Computed values

At the r2SCAN+rVV10 level, GaF3(01-12) deposited on LaBO3(101) shows a work of separation (WoS) of 1.08 J/m2, a closest atomic contact across the interface of 1.87 angstrom and an interface dipole potential of 2.39 eV.
At the r2SCAN+rVV10 level, BaAg5(10-10) deposited on MgO(100) (remark: this method failed a lab check: work of separation) shows a work of separation (WoS) of 0.640 J/m2.
At the r²SCAN level, Na4AlSi7ON11 [P31] shows a heat of formation of -1.35 eV atom⁻¹.
According to r²SCAN, the (0 0 1) surface of hafnium phosphide (Hf3P) [I-4] has a vacuum work function of 3.86 eV.
According to r2SCAN+rVV10 with HSE06 band edges, a hexagonal MoS2(0001)/SbI3(01-12) stack has a valence band offset ΔE_v (positive if lower in SbI3) of 0.506 eV and a conduction band offset ΔE_c (positive if lower in SbI3) of -0.237 eV.
At the r2SCAN+rVV10 with HSE06 band edges level, Ta2C(01-11)/CaO(100), coincidence cell 2 (remark: this method failed a lab check: a barrier's change between two metals on one substrate) shows an n-type barrier height of 1.76 eV and a p-type barrier height of 3.55 eV.
According to r2SCAN with HSE06 band edges, a film of V on CdSe(10-10) (remark: this method failed a lab check: a barrier's change between two contacts on one III–V crystal; this method failed a lab check: a barrier's change between two nitrides or other such compounds on Si or Ge) has an n-type barrier height of -0.344 eV and a p-type barrier height of 1.76 eV.
According to r2SCAN+rVV10, BaO(100) deposited on LaSF(001) has a work of separation (WoS) of 0.590 J/m2, a closest atomic contact across the interface of 3.16 angstrom and an interface dipole potential of -1.21 eV.